DFT results

When p-type carriers in CuInZrSe2S in No. 63 is calculated with r²SCAN with spin–orbit coupling (remark: The undoped crystal's own electrons and holes change the coefficient by 10 μV/K or more up to 10¹⁸ per cm³ at 600 K and up to 10¹⁹ at 900 K, and the second set's often at heavier doping and lower temperature too. Those values hang on the gap, and on giving electrons and holes the same relaxation time. r2SCAN usually makes a gap too narrow. HSE06 gives these bands a gap of 0.79 eV), the thermopower S with 1e+18 carriers/cm³ at 300 K is 353 uV/K, the thermopower S with 1e+19 carriers/cm³ at 300 K is 185 uV/K, the thermopower S with 1e+20 carriers/cm³ at 300 K is 98 uV/K and the thermopower S with 1e+21 carriers/cm³ at 300 K is 40 uV/K.